Calculated properties

aqueous Si(OSiH3)(OH)2-OH, before any attack on the bond shown by the dash
functional: B3LYP-D4/C-PCM
Si(central)–O(leaving) bond length: 1.633 Å

indium metal [I4/mmm, tetragonal], body-centred tetragonal structure, in tension along [001], other stresses relaxed
functional: r²SCAN
remark: in r2SCAN the structure is unstable, or nearly so, even before it's strained
strain perpendicular to both the pulling direction and [100] at 45% axial extension: -7.1 %
strain perpendicular to both the pulling direction and [100] at 47.5% axial extension: -7.1 %
strain perpendicular to both the pulling direction and [100] at 50% axial extension: -7.2 %